{"formula": "Si4CGe3", "sg": "Amm2", "case": "ε_[010] = +0.5%, uniaxial", "xc": "DFT (LDA)", "mean density of states in a window of roughly ±0.2 eV centred on EF [states/eV per atom]": 0.108}
{"formula": "InS (indium monosulfide)", "sg": "Fm-3m", "xc": "DFT-PBEsol", "crystallographic density Dx [g/cm³]": 5.614, "average nearest-neighbor distance [Å]": 2.790, "a-axis lattice constant [Å]": 5.581, "mean distance d_avg of the 6 nearest atoms from the S site [Å]": 2.790, "measured": "InS (orthorhombic, Pnnm): density 5.2 g/cm³ (298 K)"}
{"formula": "ordered Hf0.5Ti1.5N", "sg": "Amm2", "xc": "DFT (LDA)", "mean density of states in a window of roughly ±0.2 eV centred on EF [states/eV per atom]": 0.481}
{"formula": "YSc2InN4", "sg": "P2/m", "case": "-1% uniaxial strain along [001]", "xc": "PET-MAD-S 1.6 (machine-learned potential)", "strain energy per atom [meV per atom]": 1.155, "applied uniaxial stress (σ > 0 for tension) [GPa]": -3.052}
{"formula": "Sc2BiFeO6", "sg": "Cm", "xc": "DFT-HSE06", "max. atomic spin moment ms [μ_B]": 4.106}
{"formula": "Sr2SbVO6", "sg": "P4/mmm", "xc": "PET-OMat-S (machine-learned potential)", "average volume per atom [Å3/atom]": 13.2}
{"formula": "Fe2GaP", "sg": "P21", "xc": "PET-OMat-S (machine-learned potential)", "polycrystalline shear modulus in the Voigt-Reuss-Hill approximation [GPa]": 85.13, "E_VRH [GPa]": 215.5, "Poisson's ratio from the Hill-averaged bulk and shear moduli": 0.266, "polycrystalline longitudinal elastic wave velocity vl [km s⁻¹]": 5.966, "polycrystalline shear wave velocity [km s⁻¹]": 3.370, "Debye temperature from elastic constants [K]": 490.7}
{"formula": "Ta2Nb2WB5", "sg": "R-3m", "case": "cell parameters taken from Ta2Nb2WC5", "xc": "PW91", "mean density of states in a window of roughly ±0.2 eV centred on EF [states/eV per atom]": 0.232}